Calculations on LiAlGe (F-43m) (temperature: 300, mass of: Li, mass: 1.0) with Boltzmann equation in the hybrid HSE06, with Li's mass set to 1 yield a mean lattice thermal conductivity at 300 K by the Boltzmann equation in HSE06, with one element's mass changed of 29.72 W/(m K), a lattice thermal conductivity in its best direction at 300 K by the Boltzmann equation in HSE06, with one element's mass changed of 29.72 W/(m K), a lattice thermal conductivity in its worst direction at 300 K by the Boltzmann equation in HSE06, with one element's mass changed of 29.72 W/(m K), a ratio of the best direction's lattice thermal conductivity to the worst's at 300 K by the Boltzmann equation in HSE06, with one element's mass changed of 1.00, a mean lattice thermal conductivity with one isotope of each element at 300 K by the Boltzmann equation in HSE06, with one element's mass changed of 32.20 W/(m K) and a mean width of the phonons, as a share of their frequency, at 300 K by the Boltzmann equation in HSE06, with one element's mass changed of 0.71 %.